- zinc-blende InAs [F-43m], Sb on In's site, charge +2, no free-carrier scattering, 1e20 defects/cm³: PBEsol (partly with r2SCAN force constants) + T-matrix and Boltzmann transport (remark: the same calculation in r2SCAN missed its lab check on dopants that give free carriers; the defect's scattering is probably a little low; the host's gap nearly or wholly closes in this functional) phonon thermal conductivity at 300 K with mean free paths limited to 20 nm by boundary scattering 2.67 W/m·K, phonon thermal conductivity at 300 K with mean free paths limited to 100 nm by boundary scattering 5.45 W/m·K, phonon thermal conductivity at 300 K with mean free paths limited to 1000 nm by boundary scattering 10.8 W/m·K
- wurtzite AlN [P63mc], Sn on Al's site, charge -1, no free-carrier scattering, averaged over directions: HSE06 (partly with r2SCAN force constants) + T-matrix and Boltzmann transport (remark: the same calculation in r2SCAN missed its lab check on dopants that give free carriers; the defect's scattering is probably a little low; rough, as it's largely extrapolated to long waves) lattice thermal conductivity (LTC) with 1 × 10^21 defects/cm^3 at T = 300 K 24.6 W/m·K
- bixbyite indium sesquioxide, point defect Al_i, charge state +3, free-carrier scattering neglected, defect concentration 1 × 10²⁰ cm⁻³: r2SCAN + T-matrix and Boltzmann transport (remark: this method missed its lab check on dopants that give free carriers; the defect's scattering is probably a little low) phonon thermal conductivity at 300 K with mean free paths limited to 20 nm by boundary scattering 2.95 W/m·K, phonon thermal conductivity at 300 K with mean free paths limited to 100 nm by boundary scattering 4.28 W/m·K, phonon thermal conductivity at 300 K with mean free paths limited to 1000 nm by boundary scattering 6.77 W/m·K
- 4H-silicon carbide [P63mc, No. 186], point defect Ge_Si, 4H, Si(h) site, neutral defects at 1×10²⁰ cm⁻³, directionally averaged: r2SCAN + T-matrix and Boltzmann transport (remark: this method missed its lab check) lattice thermal conductivity κL at 300 K in the mass-only approximation for defect scattering 229 W/m·K, κL (300 K, defect IFC perturbation only) 411 W/m·K
- carbon [Fd-3m, No. 227], point defect Li_i, charge state +1, free-carrier scattering neglected, defect concentration 1 × 10²⁰ cm⁻³: HSE06 (partly with r2SCAN force constants) + T-matrix and Boltzmann transport (remark: the same calculation in r2SCAN missed its lab check on dopants that give free carriers; from a small supercell, whose images affect the defect strongly) lattice thermal conductivity at 300 K with defect scattering from force-constant changes only (defect mass neglected) 1740 W/m·K
- periclase (magnesia), point defect Cr_Mg, charge state +1, 3 unpaired electrons, free-carrier scattering neglected, defect concentration 1 × 10²⁰ cm⁻³: r2SCAN + T-matrix and Boltzmann transport (remark: this method missed its lab check on dopants that give free carriers; the defect's scattering is probably a little low; leaves out scattering by the defect's spin or reorientation) κL (300 K, defect IFC perturbation only) 50.6 W/m·K
- zinc-blende BP [F-43m], Mo on B's site, charge +1, 2 unpaired electrons, no free-carrier scattering, 1e20 defects/cm³: HSE06 (partly with r2SCAN force constants) + T-matrix and Boltzmann transport (remark: the same calculation in r2SCAN missed its lab check on dopants that give free carriers; leaves out scattering by the defect's spin or reorientation; from a small supercell, whose images affect the defect strongly) phonon thermal conductivity at 300 K with mean free paths limited to 20 nm by boundary scattering 25.8 W/m·K, phonon thermal conductivity at 300 K with mean free paths limited to 100 nm by boundary scattering 53.7 W/m·K, phonon thermal conductivity at 300 K with mean free paths limited to 1000 nm by boundary scattering 82.6 W/m·K
- c-boron nitride, point defect As_B, q = +1, 1 unpaired spin, defect density 1e20 cm⁻³, without phonon-carrier scattering: r2SCAN + T-matrix and Boltzmann transport (remark: this method missed its lab check on dopants that give free carriers; the defect's scattering is probably a little low; leaves out scattering by the defect's spin or reorientation) phonon thermal conductivity at 300 K with mean free paths limited to 20 nm by boundary scattering 53.2 W/m·K, phonon thermal conductivity at 300 K with mean free paths limited to 100 nm by boundary scattering 119 W/m·K, phonon thermal conductivity at 300 K with mean free paths limited to 1000 nm by boundary scattering 193 W/m·K
- indium gallium zinc oxide [R3m, No. 160], point defect N_O, ordered structure, O site coordinated by 3 Ga and 1 Zn, neutral charge state, 1 unpaired electron, defect concentration 1×10²⁰ cm⁻³, directionally averaged: HSE06 (partly with r2SCAN force constants) + T-matrix and Boltzmann transport (remark: the same calculation in r2SCAN missed its lab check; leaves out scattering by the defect's spin or reorientation; the real, disordered material conducts heat much less well) lattice thermal conductivity κL at 300 K in the mass-only approximation for defect scattering 25.4 W/m·K, κL (300 K, defect IFC perturbation only) 25.0 W/m·K
- beta-gallia [C2/m, No. 12], point defect N_O, 1×10²⁰ cm⁻³ defects of charge -1 on threefold O sites shared by two Ga-centered tetrahedra, ignoring phonon scattering by free carriers, mean over all directions: HSE06 (partly with r2SCAN force constants) + T-matrix and Boltzmann transport (remark: the same calculation in r2SCAN missed its lab check on dopants that give free carriers) lattice thermal conductivity κL at 300 K in the mass-only approximation for defect scattering 16.2 W/m·K
- zinc-blende InP [F-43m], Ge on P's site, charge -1, no free-carrier scattering, 1e20 defects/cm³: PBEsol (partly with r2SCAN force constants) + T-matrix and Boltzmann transport (remark: the same calculation in r2SCAN missed its lab check on dopants that give free carriers) lattice thermal conductivity κL at 300 K in the mass-only approximation for defect scattering 40.0 W/m·K
- cubic boron arsenide, point defect Ga_B, with 1 × 10²⁰ cm⁻³ of charge-neutral defects: HSE06 (partly with r2SCAN force constants) + T-matrix and Boltzmann transport (remark: the same calculation in r2SCAN missed its lab check) phonon thermal conductivity at 300 K with mean free paths limited to 20 nm by boundary scattering 19.4 W/m·K, phonon thermal conductivity at 300 K with mean free paths limited to 100 nm by boundary scattering 53.3 W/m·K, phonon thermal conductivity at 300 K with mean free paths limited to 1000 nm by boundary scattering 110 W/m·K
- m-hafnium dioxide, point defect In_Hf, defects of charge -1 at 1×10²⁰ cm⁻³, no scattering by free electrons or holes, mean over crystal directions: PBEsol (partly with r2SCAN force constants) + T-matrix and Boltzmann transport (remark: the same calculation in r2SCAN missed its lab check on dopants that give free carriers; the defect's scattering is probably a little low; the host's anharmonic force constants fit less well than usual) κL (300 K, defect IFC perturbation only) 12.3 W/m·K
- ZB gallium(III) arsenide, point defect H_As, neutral, off-site H, vacancy–interstitial-like, defect concentration 1×10²⁰ cm⁻³: r2SCAN + T-matrix and Boltzmann transport (remark: this method missed its lab check; rough, as an atom is too loosely held to be harmonic) lattice thermal conductivity κL at 300 K in the mass-only approximation for defect scattering 34.8 W/m·K, κL (300 K, defect IFC perturbation only) 12.2 W/m·K
- germanium-I, point defect Se_Ge, with 1 × 10²⁰ cm⁻³ of charge-neutral defects: PBEsol (partly with r2SCAN force constants) + T-matrix and Boltzmann transport (remark: the same calculation in r2SCAN missed its lab check; rough, as its electronic state depends on the k-points; the host's gap nearly or wholly closes in this functional; the force constants are rough) lattice thermal conductivity κL at 300 K in the mass-only approximation for defect scattering 49.8 W/m·K, κL (300 K, defect IFC perturbation only) 32.7 W/m·K
- tetragonal rutile stannic oxide, point defect Li_Sn, defects of charge -3 at 1×10²⁰ cm⁻³, no scattering by free electrons or holes, mean over crystal directions: PBEsol (partly with r2SCAN force constants) + T-matrix and Boltzmann transport (remark: the same calculation in r2SCAN missed its lab check on dopants that give free carriers; the defect's scattering is probably a little low) phonon thermal conductivity at 300 K with mean free paths limited to 20 nm by boundary scattering 8.24 W/m·K, phonon thermal conductivity at 300 K with mean free paths limited to 100 nm by boundary scattering 13.5 W/m·K, phonon thermal conductivity at 300 K with mean free paths limited to 1000 nm by boundary scattering 19.7 W/m·K
- wurtzite GaN [P63mc], In on Ga's site, neutral, 1e20 defects/cm³, averaged over directions: PBEsol (partly with r2SCAN force constants) + T-matrix and Boltzmann transport (remark: the same calculation in r2SCAN missed its lab check) lattice thermal conductivity κL at 300 K in the mass-only approximation for defect scattering 163 W/m·K, κL (300 K, defect IFC perturbation only) 189 W/m·K
- zinc-blende GeSi [F-43m], Y on Si's site, ordered model, charge +1, Y relaxed off the site, no free-carrier scattering: HSE06 (partly with r2SCAN force constants) + T-matrix and Boltzmann transport (remark: the same calculation in r2SCAN missed its lab check on dopants that give free carriers; rough, as it's largely extrapolated to long waves; rough, as its electronic state depends on the k-points; the real, disordered material conducts heat much less well) lattice thermal conductivity (LTC) with 1 × 10^21 defects/cm^3 at T = 300 K 10.2 W/m·K
- alpha-aluminium oxide [R-3c, No. 167], point defect Nb_Al, defects of charge +2 at 1×10²⁰ cm⁻³, no scattering by free electrons or holes, mean over crystal directions: HSE06 (partly with r2SCAN force constants) + T-matrix and Boltzmann transport (remark: the same calculation in r2SCAN missed its lab check on dopants that give free carriers; may not be converged in the phonon mesh) lattice thermal conductivity κL at 300 K in the mass-only approximation for defect scattering 30.4 W/m·K
- β-silicon nitride, vacancy on N's site, N(6h) site, q = +1, phonon-electron scattering neglected, directionally averaged: PBEsol (partly with r2SCAN force constants) + T-matrix and Boltzmann transport (remark: the same calculation in r2SCAN missed its lab check on dopants that give free carriers; the defect's scattering is probably a little low; this method makes the pure crystal's conductivity far too high; a lower structure may have been missed; this charge state may not be the stable one) lattice heat conductivity for 1 × 10¹⁷ defects per cubic centimetre at 300 K 162 W/m·K, 300 K lattice thermal conductivity at a defect density of 1E18 cm-3 159 W/m·K, κL at 300 K with 1 × 10¹⁹ defects/cm³ 133 W/m·K, κ_latt(300 K) at a defect concentration of 1×10²⁰ cm⁻³ 69.9 W/m·K, lattice thermal conductivity (LTC) with 1 × 10^21 defects/cm^3 at T = 300 K 25.4 W/m·K
- wurtzite beryllia [P63mc, No. 186], point defect H_i, q = -1, without phonon-carrier scattering, orientational average: PBEsol (partly with r2SCAN force constants) + T-matrix and Boltzmann transport (remark: the same calculation in r2SCAN missed its lab check on dopants that give free carriers; the defect's scattering is probably a little low) lattice heat conductivity for 1 × 10¹⁷ defects per cubic centimetre at 300 K 371 W/m·K, 300 K lattice thermal conductivity at a defect density of 1E18 cm-3 367 W/m·K, κL at 300 K with 1 × 10¹⁹ defects/cm³ 335 W/m·K, κ_latt(300 K) at a defect concentration of 1×10²⁰ cm⁻³ 209 W/m·K, lattice thermal conductivity (LTC) with 1 × 10^21 defects/cm^3 at T = 300 K 86.5 W/m·K
- zincite (zinc(II) oxide), point defect Al_Zn, defects of charge +1 at 1×10²⁰ cm⁻³, no scattering by free electrons or holes, mean over crystal directions: PBEsol (partly with r2SCAN force constants) + T-matrix and Boltzmann transport (remark: the same calculation in r2SCAN missed its lab check on dopants that give free carriers; the defect's scattering is probably a little low) phonon thermal conductivity at 300 K with mean free paths limited to 20 nm by boundary scattering 9.18 W/m·K, phonon thermal conductivity at 300 K with mean free paths limited to 100 nm by boundary scattering 17.4 W/m·K, phonon thermal conductivity at 300 K with mean free paths limited to 1000 nm by boundary scattering 28.6 W/m·K
- cubic aluminum arsenide, point defect P_Al, charge state +2, free-carrier scattering neglected, defect concentration 1 × 10²⁰ cm⁻³: HSE06 (partly with r2SCAN force constants) + T-matrix and Boltzmann transport (remark: the same calculation in r2SCAN missed its lab check on dopants that give free carriers; the defect's scattering is probably a little low) phonon thermal conductivity at 300 K with mean free paths limited to 20 nm by boundary scattering 7.74 W/m·K, phonon thermal conductivity at 300 K with mean free paths limited to 100 nm by boundary scattering 18.6 W/m·K, phonon thermal conductivity at 300 K with mean free paths limited to 1000 nm by boundary scattering 39.4 W/m·K